Calculated properties

Within HSEsol, a film with its surfaces parallel to the (001) planes of PtCu2 (about 11 Å thick, with Ni for the outermost Cu) is found to have a density of states within about 0.2 eV of the Fermi level of 0.269 states/eV per atom, a spin polarisation near the Fermi level of -19.40 % and a largest spin moment on one atom of 1.049 μB.
Within r2SCAN, neutral Se on the As site (Se_As) in Y4AsPSe2 (space group P2/m) (32-atom cell, from the pure elements) is found to have a formation energy of -0.30 eV.
In experiments on undoped ZnGeP2 (I-42d), the band gap is 2.1 eV (single crystal, 300 K). Within optB88-vdW, Pd substituting for Zn (Pd_Zn) in chalcopyrite-type ZnGeP2 (1 in 8) is found to have a calculated widest gap near the Fermi level of 0.825 eV and a calculated gap between filled and empty levels of 0.000 eV.
A (001)-oriented surface of MnGaSn (space group I4/mmm) (6.1 Å film) was studied in r2SCAN, where its density of states within about 0.2 eV of the Fermi level equals 0.480 states/eV per atom, its spin polarisation near the Fermi level equals 19.66 % and its largest spin moment on one atom equals 3.847 μB.
Within PET-OMat-S (machine-learned potential), a (001)-oriented surface of ScZnIn2 (space group Cmcm) (9.9 Å film) is found to have a surface energy of 0.63 J/m².
Vanadium substituting for Cu in 3R beta-CuCNS (space group R3m) (25% V) was studied in r2SCAN, where its lattice constant a equals 3.783 Å, its lattice constant c equals 16.75 Å, its mean distance from the doped site to its nearest neighbour equals 1.977 Å and its change in volume per atom equals 2.014 %.
A (11-20)-oriented surface of HgGaSbTe (space group R3m) (8.9 Å film) was studied in HSE06 (remark: doubtful: it includes the strain energy of another functional's geometry), where its surface energy equals 0.27 J/m².
Within PBEsol, neutral Pt on the Ag site (Pt_Ag) in Pt2AgSe4 (space group P2/m) (28-atom cell, from the pure elements) is found to have a formation energy of 0.63 eV.
A (11-20)-oriented surface of MgCN2 (space group R-3m) (4.9 Å film) was studied in PBEsol, where its surface energy equals 0.78 J/m².
A (010)-oriented surface of Sc6AsS5 (space group C2/m) (16.5 Å film) was studied in HSE06 (remark: doubtful: it includes the strain energy of another functional's geometry), where its surface energy equals 1.01 J/m².
A neutral vanadium vacancy (Vac_V) (site 4 of 5) in V11Mo (space group Immm) (24-atom cell) was studied in PBEsol, where its density of states within about 0.4 eV of the Fermi level equals 1.482 states/eV per atom.
TlHfSe2Cl (space group P2_1/m) was studied in N12, where its calculated band gap equals 1.08 eV.
A (110)-oriented surface of tetragonal AgGaS2 (4.0 Å film) was studied in PBEsol, where its electron affinity equals 3.78 eV.
Neutral Cu on the Al site (Cu_Al) (next to 8 Cu and 4 Ni) in NiCu5Al2 (space group P4/mmm) (32-atom cell, from the pure elements) was studied in r2SCAN+rVV10, where its formation energy equals 1.26 eV.
A neutral Fe vacancy (V_Fe) in Na2NiFeF7 weberite (44-atom cell) was studied in PBEsol (remark: not the ground state), where its mean outward shift of the defect site's first shell of neighbours equals 0.504 Å and its largest shift of a host atom equals 1.028 Å.
A (100)-oriented surface of IrRh2Zn (space group I-4m2) (7.6 Å film) was studied in PBEsol, where its work function equals 5.05 eV.